Calculated properties

1. gas-phase reaction AuMe3(NCMe) → AuMe3 + MeCN, NCMe: acetonitrile: a collision-limit estimate on PBE0-D3(BJ) (remark: not checked against measurements) log10 of an upper bound on the high-pressure rate constant in s⁻¹ (200 °C) 8.4, log10 of an upper bound on the high-pressure rate constant in s⁻¹ (300 °C) 10.0, log10 of an upper bound on the high-pressure rate constant in s⁻¹ (400 °C) 11.1
2. gas-phase dissociative ionization e⁻ + TeCl(NEt2) → TeCl⁺ + NEt2 + 2 e⁻: PBE0-D3(BJ)//ωB97X-D3(BJ) (remark: not checked against measurements) thermochemical threshold energy at 0 K 10.73 eV
3. (101)-oriented α-cristobalite SiO2 with a single-silanol surface concentration of 4.9 × 10¹⁴ cm⁻², O atom (in CH3O3Zn; bonded to O and Zn; accepting an H bond from O) of the adsorbed product of the step O-ZnMe* + O3 → O-Zn(OOOMe)* (earlier: ZnMe2 binds at O-H and loses Me as CH4), coverage 0.61 × 10¹⁴ cm⁻²: r²SCAN+rVV10 (remark: the product may have lower forms) bond length O-O 1.43 Å, bond length O-Zn 1.90 Å, hydrogen-bond length from H to its acceptor (accepted from O) 1.67 Å, height above the adsorbate-free surface's top heavy atom 1.3 Å
4. the gas-phase ion-pair formation e⁻ + AlMe2(OtBu) → AlMe2⁺ + OtBu⁻ + e⁻: CCSD(T)//ωB97X-D3(BJ) (remark: not checked against measurements) thermochemical threshold energy at 0 K 9.47 eV
5. added Co atom in borophosphosilicate glass, 3 B + 2 P per 14 Si, q = +2, EF = Eg/2 above the VBM, average of the lowest-energy sites of all cells: HSE06 on r²SCAN geometries (remark: not checked against measurements; the glass is a bond-switching model) solution energy (against a free Co atom) -2.04 eV
6. amorphous In-Zn oxide (In:Zn = 1:5), O atom (neighbours Zn at 1.93 Å (which has 4 O), Zn at 2.04 Å (4 O), Zn at 2.07 Å (4 O), In at 2.18 Å (5 O)), defect-free, quenched sample 3: LAK ΔSCF on r²SCAN geometries (remark: not checked against measurements; a learned potential made the glass) core-level O 1s binding-energy shift (relative to its element's mean in the defect-free film) -0.40 eV
7. adsorbate-free Cu(111), C atom (bonded to 2 H, N and C; one of 2 alike) of intact adsorbed SiH3(NEt2), coverage 1.14 × 10¹⁴ cm⁻²: r²SCAN ΔSCF on r²SCAN+rVV10 geometries (remark: its lab check passed, but had no case like this) core-level C 1s binding energy (from the Fermi level, calibrated to one measured line) 285.69 eV
8. zinc-blende GaP (F-43m), Te on P's site next to interstitial H, charge +1, spin 1/2, about Cs symmetry, nucleus: P with 1 H at 1.50 Å and 4 Ga at 2.36 to 2.62 Å, 2.62 Å from the atom with the most spin: HSE06 hybrid DFT (remark: this charge is never the stable one) net spin on the atom (in its Voronoi cell) 0.088 electrons, net s spin on the atom (in its PAW sphere) 0.003 electrons, net p spin on the atom (in its PAW sphere) -0.025 electrons, net d spin on the atom (in its PAW sphere) 0.047 electrons
9. reaction Al(hfac)Cl2* → AlCl2* + hfac* on Al/Cu-terminated θ-CuAl2(101), hfac: hexafluoroacetylacetonate: r²SCAN+rVV10//rev-vdW-DF2 (remark: this method puts whole depositions too far uphill; the surface itself rearranges) reaction energy (each species adsorbed separately) 0.28 eV
10. a-In–Ga–Zn–O with cation ratio In:Ga:Zn = 4:1:1, O atom (bonded to 3 In; 3.77 Å from the defect) at an O vacancy holding one H (charge -1; as H on metal; the missing O was bonded to 3 In; nearest metals In at 1.4 Å, In at 2.2 Å, In at 2.6 Å, In at 3.6 Å and Ga at 3.8 Å): r2SCAN meta-GGA (remark: such values missed their lab check; a learned potential made the glass; metals trap two of the electrons, and in HSE06 such forms are almost never as stable as charge +1; includes a lasting rearrangement of the glass) quadrupole coupling C_Q of ¹⁷O 5.44 MHz, field-gradient asymmetry η 0.23
11. HfZrO4 (Pc), S on O's site, polar orthorhombic phase, Hf and Zr in alternate (001) planes, charge -1, spin 1/2, on the O site with 1 Hf and 2 Zr at a mean 2.11 Å, about C1 symmetry, nucleus: O with 2 Zr at 2.01 to 2.28 Å and 1 Hf at 2.07 Å, 2.28 Å from the atom with the most spin: DD-PBE0 on HSE06 geometries isotropic ¹⁷O hyperfine coupling a -4.91 MHz, axial ¹⁷O hyperfine coupling b (A∥ = a + 2b) -2.17 MHz, quadrupole coupling eQVzz/h of ¹⁷O 2.18 MHz, net spin on the atom (in its Voronoi cell) 0.048 electrons
12. 4H-silicon carbide, Mg-Si pair (Mg(Si)–Si(C)), on the quasi-cubic site of C and the quasi-cubic site of Si, net spin 1 μB at charge +3 and 2 μB at charge +2: HISS (remark: it has rearranged away from the named sites; one charge is never the lowest (negative U); one vibration describes it poorly; from an extrapolated curve; such barriers missed their lab check, and real ones can be far lower) classical capture barrier from the configuration-coordinate curves (hole capture at charge +2) 1.19 eV
13. tantalum nitride (TaN) (P-6m2, no. 187), vacancy-mediated migration of Cd, substitutional on the Ta site, paired with V_Ta: r2SCAN meta-GGA (remark: not checked against measurements; activation energies built on it missed their lab check) migration barrier (within the (001) plane) 3.84 eV, upper bound on the migration barrier (in all three dimensions) 4.49 eV, top of the highest hop in which the guest moves (above the lowest guest-vacancy pair) 1.48 eV
14. bare C54-TiSi2(001), surface Ti atom (bonded to 7 Si, and to C of the adsorbate; level with the adsorbate-free surface's top heavy atom) beside intact adsorbed BMe3, coverage 0.64 per nm²: r²SCAN on r²SCAN+rVV10 geometries (remark: the thin slab distorts; the surface is metastable, as it has a lower form; a bond of the surface opens) Bader charge of Ti (ground state) 1.26 e, Bader charge of Ti (with the core hole, counting its charge) 0.86 e
15. W at the Σ7 (321)[-111] symmetric tilt grain boundary in fcc Rh, substituting for Rh, 3.7 solute atoms per nm²: PBEsol + Landauer transport (remark: the same calculation in r2SCAN missed its lab check on pure metals' clean boundaries; the solute hardly binds there; the solute's site lies off the boundary plane; may not be converged) specific resistance added to the clean boundary's 0.174 fΩ m², specific resistance 0.681 fΩ m², mean electron reflection probability 61.0 %, Landauer conductance per area 0.8957 ×10¹⁵ S/m²
16. In-Ga-O in the amorphous phase (In:Ga at. ratio 2:1), Ga atom (bonded to 4 O; 3.67 Å from the defect) at an O vacancy (charge 0; the missing O was bonded to 4 In; nearest metals In at 1.8 Å, In at 2.1 Å, In at 2.3 Å, In at 2.7 Å and Ga at 3.7 Å): r2SCAN meta-GGA (remark: such values missed their lab check; a learned potential made the glass) quadrupole coupling C_Q of ⁷¹Ga 20.8 MHz, field-gradient asymmetry η 0.45